Simulation summary

| crystal | symmetry | case | method | remark | maximum zone-center phonon frequency (no LO-TO splitting) [cm⁻¹] |
|---|---|---|---|---|---|
| PdGeTe4 | P2/m | - | rVV10 | doubtful: it relaxed to a cell whose proportions differ from the given one's by over 8%; without LO-TO splitting | 170 |
| Zn2ZrO4 | Fd-3m | - | DFT-PBEsol | without LO-TO splitting | 739 |
| AlTi₂NbB | P4/mmm | - | DFT-HSE06 | without LO-TO splitting | 751 |
| AuRb₃C₄N₄ | R3c | constrained to the K₃AuC₄N₄ lattice | DFT-PBEsol | without LO-TO splitting | 2105 |
| SnMgBr₆ | R3̄ | (0001) plane strained biaxially by +3%, remaining dimensions unchanged | DFT-r2SCAN | without LO-TO splitting | 211 |
| Be3HgS4 | Cmmm | - | DFT-PBEsol | without LO-TO splitting | 456 |
| CsIrSe2 | P63/mmc | - | DFT-HSE06 | without LO-TO splitting | 226 |
| LiLa2O3H | Immm | - | MACE-MPA-0 (machine-learned potential) | without LO-TO splitting | 1325 |